crystal; symmetry; functional; magnetic moment per atom [Bohr magnetons per atom]
FeVO4; Cmcm; r2SCAN; 0.0
Mg2BPN4; Pmn21; HSE06; 0.0
Cs2Li2As; I4/mmm; rev-vdW-DF2; 0.0
Ca6TiO8; Fm-3m; r2SCANh; 0.0
Ni2Mn3O8; R-3m; r2SCAN+U; 0.0
K3Cu8Te2S4; C2/m; r2SCAN+rVV10; 0.0
Y2IrO6; P21/c; r2SCAN; 0.0
PaC; Fm-3m; PBEsol; 0.0
HfMoAl; Amm2; r2SCAN; 0.0
InSn4Te5; I4/m; r2SCAN; 0.0
Rb4HfS4; I-42m; r2SCAN+rVV10; 0.0
Ba8Ta7O24; P3m1; r2SCAN; 0.0
Hg4ZnSe5; R3m; HSE06+D3; 0.0
Ti3O3N2; Cmcm; r2SCAN+U; 0.0
RhSbO4; I41md; r2SCAN; 0.0
La2NiP2; P63/mmc; r2SCAN; 0.0